Calculated properties

* HfSeTe (space group P3m1), As substituting for Se (site 1 of 4), 1 in 16: r²SCAN+D3(BJ) substitution energy 2.0 eV
* PdCu4 (space group P42/m), Zn substituting for Cu (site 2 of 4), 1 in 32: PET-MAD-S 1.6 (machine-learned potential) substitution energy -0.7 eV